{"compound": "wurtzite InN", "system": "substitutional B impurity at the In site (B_In), charge +1, 1 unpaired electron, off-site B, no free-carrier scattering, 1×10²⁰ cm⁻³, direction-averaged", "method": "r2SCAN + T-matrix and Boltzmann transport", "remark": "this method missed its lab check on dopants that give free carriers; the defect's scattering is probably a little low; leaves out scattering by the defect's spin or reorientation", "κ_lat at 300 K with the defect modeled as a pure force-constant perturbation [W/m-K]": 47.2}
{"compound": "3C-SiC", "space_group": "F-43m", "system": "Au on C's site, charge +1, no free-carrier scattering, 1e20 defects/cm³", "method": "HSE06 (partly with r2SCAN force constants) + T-matrix and Boltzmann transport", "remark": "the same calculation in r2SCAN missed its lab check on dopants that give free carriers; the defect's scattering is probably a little low; rough, as its electronic state depends on the k-points; the force constants are rough", "κ_lat at 300 K with the defect modeled as a pure force-constant perturbation [W/m-K]": 246}
{"compound": "sapphire (Al2O3)", "system": "interstitial Ni atom (Ni_i), isotropic average, with 1e20 neutral defects per cm³", "method": "PBEsol (partly with r2SCAN force constants) + T-matrix and Boltzmann transport", "remark": "the same calculation in r2SCAN missed its lab check", "lattice thermal conductivity at 300 K with defect scattering from force-constant changes only (defect mass neglected) [W/m-K]": 25.8}
{"compound": "rutile SnO2", "space_group": "#136", "system": "substitutional As impurity at the O site (As_O), orientationally averaged, 1×10²⁰ cm⁻³ defects in the +5 charge state, As displaced on relaxation into an interstitial–vacancy-like pair, without phonon–carrier scattering", "method": "r2SCAN + T-matrix and Boltzmann transport", "remark": "this method missed its lab check on dopants that give free carriers; the defect's scattering is probably a little low; its structure depends on the supercell's size", "κ_lat at 300 K with the defect modeled as a pure force-constant perturbation [W/m-K]": 20.2}
{"compound": "w-AlN", "system": "substitutional Ti impurity at the Al site (Ti_Al), defect conc. 1E20/cm3, q = -1, 2 unpaired e⁻, directional avg., excl. free-carrier scattering", "method": "HSE06 (partly with r2SCAN force constants) + T-matrix and Boltzmann transport", "remark": "the same calculation in r2SCAN missed its lab check on dopants that give free carriers; leaves out scattering by the defect's spin or reorientation", "κ_lat at 300 K with the defects modeled as pure mass disorder [W/m-K]": 256}
{"compound": "diamond cubic Si", "system": "substitutional K dopant (K_Si), uncharged, unpaired electrons: 1, K shifted off its ideal site, 1E20 defects per cm³", "method": "HSE06 (partly with r2SCAN force constants) + T-matrix and Boltzmann transport", "remark": "the same calculation in r2SCAN missed its lab check; leaves out scattering by the defect's spin or reorientation; from a small supercell, whose images affect the defect strongly; rough, as an atom is too loosely held to be harmonic", "κ_lat at 300 K with boundary scattering (L = 20 nm) [W/m-K]": 11.6, "κ_lat at 300 K with boundary scattering (L = 100 nm) [W/m-K]": 19.2, "κ_lat at 300 K with boundary scattering (L = 1000 nm) [W/m-K]": 26.5}
{"compound": "cubic diamond (C)", "system": "substitutional Mg dopant (Mg_C), charge state 0, 2 unpaired spins, defect concentration 1e20 cm⁻³", "method": "HSE06 (partly with r2SCAN force constants) + T-matrix and Boltzmann transport", "remark": "the same calculation in r2SCAN missed its lab check; leaves out scattering by the defect's spin or reorientation; rough, as its spin state depends on the k-points; rough, as a distortion around the defect is nearly unstable", "κ_lat at 300 K with boundary scattering (L = 20 nm) [W/m-K]": 56.3, "κ_lat at 300 K with boundary scattering (L = 100 nm) [W/m-K]": 128, "κ_lat at 300 K with boundary scattering (L = 1000 nm) [W/m-K]": 200}
{"compound": "alpha-Ga2O3", "system": "substitutional Mn impurity at the Ga site (Mn_Ga), defect conc. 1E20/cm3, q = +1, 3 unpaired e⁻, directional avg., excl. free-carrier scattering", "method": "HSE06 (partly with r2SCAN force constants) + T-matrix and Boltzmann transport", "remark": "the same calculation in r2SCAN missed its lab check on dopants that give free carriers; leaves out scattering by the defect's spin or reorientation", "κ_lat at 300 K with the defects modeled as pure mass disorder [W/m-K]": 14.6}
{"compound": "beta-Si3N4", "system": "substitutional Pb impurity at the Si site (Pb_Si), charge state 0, orientational average", "method": "HSE06 (partly with r2SCAN force constants) + T-matrix and Boltzmann transport", "remark": "the same calculation in r2SCAN missed its lab check; this method makes the pure crystal's conductivity far too high", "lattice thermal conductivity at 300 K for a defect concentration of 1 × 10¹⁷ cm⁻³ [W/m-K]": 202, "κ_L at 300 K with 1 × 10¹⁸ defects/cm³ [W/m-K]": 188, "lattice thermal conductivity (LTC) with 1 × 10^19 defects/cm^3 at T = 300 K [W/m-K]": 135, "κ_ph (T = 300 K, N_def = 1 × 10²⁰ cm⁻³) [W/m-K]": 53.9}
{"compound": "Ga1 In1 O4 Zn1", "space_group": "#160", "system": "gallium monovacancy (V_Ga), modeled as ordered, q = -3 defects at 1E20/cm³, no phonon scattering by electrons or holes", "method": "HSE06 (partly with r2SCAN force constants) + T-matrix and Boltzmann transport", "remark": "the same calculation in r2SCAN missed its lab check on dopants that give free carriers; the defect's scattering is probably a little low; the real, disordered material conducts heat much less well; a lower structure may have been missed; this charge state may not be the stable one", "κ_ph(300 K) along c [W/m-K]": 13.2}
{"compound": "hexagonal GaN", "system": "interstitial As atom (As_i), q = +3, w/o free-carrier scattering, directional avg.", "method": "PBEsol (partly with r2SCAN force constants) + T-matrix and Boltzmann transport", "remark": "the same calculation in r2SCAN missed its lab check on dopants that give free carriers; the defect's scattering is probably a little low; rough, as it's largely extrapolated to long waves; rough, as an atom is too loosely held to be harmonic", "lattice part of the thermal conductivity at 300 K with 1 × 10²¹ defects per cm³ [W/m-K]": 17.6}
{"compound": "zinc-blende ZnSe", "system": "substitutional C impurity at the Se site (C_Se), [defect] = 1×10²⁰ cm⁻³, q = -2, ignoring scattering from mobile carriers", "method": "r2SCAN + T-matrix and Boltzmann transport", "remark": "this method missed its lab check on dopants that give free carriers; the defect's scattering is probably a little low", "κ_lat at 300 K with the defect modeled as a pure force-constant perturbation [W/m-K]": 14.1}
{"compound": "zinc-blende GaAs", "system": "interstitial Au atom (Au_i), [defect] = 1×10²⁰ cm⁻³, q = +1, ignoring scattering from mobile carriers", "method": "PBEsol (partly with r2SCAN force constants) + T-matrix and Boltzmann transport", "remark": "the same calculation in r2SCAN missed its lab check on dopants that give free carriers; the defect's scattering is probably a little low; rough, as an atom is too loosely held to be harmonic", "lattice thermal conductivity at 300 K with defect scattering from force-constant changes only (defect mass neglected) [W/m-K]": 18.0}
{"compound": "cubic BAs", "system": "interstitial Ti atom (Ti_i), 1 × 10^20 defects per cm^3, each with charge +1 and 3 unpaired electrons, no phonon scattering by free carriers", "method": "PBEsol (partly with r2SCAN force constants) + T-matrix and Boltzmann transport", "remark": "the same calculation in r2SCAN missed its lab check on dopants that give free carriers; leaves out scattering by the defect's spin or reorientation", "κ_lat at 300 K with boundary scattering (L = 20 nm) [W/m-K]": 15.2, "κ_lat at 300 K with boundary scattering (L = 100 nm) [W/m-K]": 34.4, "κ_lat at 300 K with boundary scattering (L = 1000 nm) [W/m-K]": 67.3}
{"compound": "bixbyite In2O3", "space_group": "Ia-3", "system": "Mn on In's site, C2-symmetric In site, charge +1, 3 unpaired electrons, no free-carrier scattering", "method": "HSE06 (partly with r2SCAN force constants) + T-matrix and Boltzmann transport", "remark": "the same calculation in r2SCAN missed its lab check on dopants that give free carriers; the defect's scattering is probably a little low; leaves out scattering by the defect's spin or reorientation", "lattice thermal conductivity at 300 K for a defect concentration of 1 × 10¹⁷ cm⁻³ [W/m-K]": 12.8, "κ_L at 300 K with 1 × 10¹⁸ defects/cm³ [W/m-K]": 12.7, "lattice thermal conductivity (LTC) with 1 × 10^19 defects/cm^3 at T = 300 K [W/m-K]": 12.6, "κ_ph (T = 300 K, N_def = 1 × 10²⁰ cm⁻³) [W/m-K]": 11.8, "lattice part of the thermal conductivity at 300 K with 1 × 10²¹ defects per cm³ [W/m-K]": 8.66}
{"compound": "rutile GeO2", "space_group": "#136", "system": "interstitial Mg atom (Mg_i), [defect] = 1×10²⁰ cm⁻³, q = +2, ignoring scattering from mobile carriers", "method": "HSE06 (partly with r2SCAN force constants) + T-matrix and Boltzmann transport", "remark": "the same calculation in r2SCAN missed its lab check on dopants that give free carriers; the defect's scattering is probably a little low", "κ_L (⊥ c, 300 K) [W/m-K]": 25.7, "κ_ph(300 K) along c [W/m-K]": 49.8}
{"compound": "wurtzite BeO", "space_group": "P63mc", "system": "interstitial As, charge +3, no free-carrier scattering, 1e20 defects/cm³, averaged over directions", "method": "PBEsol (partly with r2SCAN force constants) + T-matrix and Boltzmann transport", "remark": "the same calculation in r2SCAN missed its lab check on dopants that give free carriers; the defect's scattering is probably a little low", "lattice thermal conductivity at 300 K with defect scattering from force-constant changes only (defect mass neglected) [W/m-K]": 121}
{"compound": "c-BP", "system": "substitutional Mo impurity at the B site (Mo_B), neutral charge state, 1 unpaired electron, defect concentration 1 × 10²⁰ cm⁻³", "method": "HSE06 (partly with r2SCAN force constants) + T-matrix and Boltzmann transport", "remark": "the same calculation in r2SCAN missed its lab check; leaves out scattering by the defect's spin or reorientation; rough, as its electronic state depends on the k-points; the force constants are rough", "κ_lat at 300 K with boundary scattering (L = 20 nm) [W/m-K]": 26.1, "κ_lat at 300 K with boundary scattering (L = 100 nm) [W/m-K]": 54.4, "κ_lat at 300 K with boundary scattering (L = 1000 nm) [W/m-K]": 83.9}